Formula  Case  Functional  Remark  Equivalent sphere diameter below which it is more stable than the monoclinic (P21/c) phase (at that phase's density) [nm]
Wulff-shaped particle of cubic P-43m HfO2  bare, from bulk and surface energies alone  LDA on r2SCAN+rVV10 geometries  the same calculation in r2SCAN+rVV10 missed its lab check; rests on films that keep their phase only while their symmetry is held; rough under about 2 nm  1.1